Simulation summary

GeBi2Se4 [R-3m] / GFN1-xTB (tight binding) (remark: without LO-TO splitting) / highest optical phonon frequency at Γ: 212 cm^-1